DFT results

## Y substituting for Se in free-standing monolayer 2H-MoSe₂
dielectric-dependent range-separated hybrid r²SCAN results
stable charge state at midgap Fermi level: 0.00 e
largest stable q (signed): 1 e
smallest stable q (signed): -1 e

## interstitial O near the interface of amorphous SiO2 on amorphous InGaZnO4, 3.2 Å into the amorphous InGaZnO4 from interface 2, bonded to 2 In + 1 O at charge +1, bonded to 3 In + 1 Zn at charge -2
HISS results
remark: one site in one model; includes a wider rearrangement of the stack; the same calculation in HSE06 missed its lab check
+1/0 trap level above the valence band edge of amorphous InGaZnO₄: 2.05 eV

## GaN [P63mc], interstitial H at the threading screw (c-type) dislocation, Burgers vector [0001], line along [0001], lowest core structure found, one defect per 10.4 Å of line
DFT (r2SCAN) results
shortest interatomic distance from H in the bulk crystal (charge state +1): 1.01 Å
Löwdin charge of H in the bulk, charge state +1: 0.24 e

## bare GaAs(001)c(4×4)α slab, reaction CBr4(g) → CBr3* + Br* (dissociative adsorption; CBr3 goes to the As atom and Br to the Ga atom) at the two atoms of one dimer (bare Ga and bare As), dimer in the middle position of its block, in-plane cell area 1.28 nm²
transition-state theory on r²SCAN+rVV10 results
remark: this method missed its lab check on barriers
log10 of the reaction rate per free site in s⁻¹ from the gas at 1 Torr and 550 °C: 4.2
log10 of the reaction rate per free site in s⁻¹ from the gas at 1 Torr and 700 °C: 3.9
log10 k_ads→TS (k in s⁻¹) at 400 °C: 10.5
log10 k_ads→TS (k in s⁻¹) at 550 °C: 10.9
log10 k_ads→TS (k in s⁻¹) at 700 °C: 11.2

## PZT 50/50 [R3m, #160], Wᵢ, dopant-favourable growth limit, μ_W − μ_W(elemental) = -2.56 eV
r²SCAN with HSE06 band edges results
remark: a lower state may be missing; not checked against measurements
defect formation energy at the valence band maximum (q = -1): 10.64 eV
defect formation energy at the valence band maximum (q = -2): 14.06 eV

## reaction Sc(CH3NCH2)(N(CH3)2)2* → Sc(N(CH3)2)2* + CH3NCH2* on Al/Sc-terminated Al3Sc(111)
rev-vdW-DF2 results
remark: this method puts whole depositions too far uphill
ΔE of reaction with adsorbates at infinite separation: -0.26 eV

## RuAl(110) (clean surface), F atom (bonded to Mo) of intact adsorbed MoF6, at a coverage of 1.00/nm²
r²SCAN+rVV10 results
remark: partly dissociated, with a bond stretched by over 18%; at best metastable, as a reacted form is lower
fluorine–molybdenum bond length: 1.88 Å
height h above the top non-H atom of the adsorbate-free slab: 3.7 Å

## α-quartz SiO2 [P3221], F on O's site next to F on O's site, charge +1, spin 1/2, about C1 symmetry, nucleus: Si with 3 O at 1.59 to 1.60 Å, with the most spin
PBEsol on HSE06 geometries results
remark: this charge is never the stable one; the isotropic part lacks core polarization
isotropic part of the ²⁹Si hyperfine tensor: -515 MHz
b(²⁹Si) (A∥ = a + 2b): -32.6 MHz

## the reaction CHNH2* → CHNH* + H* on Ni(111)
RPBE//rev-vdW-DF2 results
energy barrier for the surface reaction from the adsorbed initial state: 0.98 eV

## the gas-phase ion-pair formation e⁻ + TiCl3I → TiCl2I⁺ + Cl⁻ + e⁻
ωB97M-V//ωB97X-D3(BJ) results
remark: not checked against measurements
minimum energy thermochemically required for the reaction at 0 K: 8.99 eV

## BBB(ads) → B2(ads) + B(ads) on Si-terminated tetragonal MoSi₂(112)
RPBE//rev-vdW-DF2 results
remark: not checked against measurements; the surface itself rearranges; an adsorbed atom has sunk below the surface
ΔE of reaction with adsorbates at infinite separation: 0.35 eV

## the reaction Ru(hfac)2* + O* → Ru(hfac)* + CF3C(O)2CHC(CF3)O* on Ru(0001), hfac: hexafluoroacetylacetonate
RPBE//rev-vdW-DF2 results
remark: close to its periodic image, so may depend on the cell's size; only an estimate, as no saddle converged
E_act vs. separately adsorbed reactants: 2.55 eV